First-principles data

With ωB97M-V//r²SCAN+rVV10, we obtain for the reaction Ti* + 2 BBr3(g) → [2 B in Ti's place, with 2 Br adsorbed]* + TiBr4(g) at a top Ti atom (originally bonded to 5 O) on clean anatase TiO2(101) (surface unit cell of 1.55 nm²) (remark: not checked against measurements) a reaction energy of the conversion of -3.03 eV.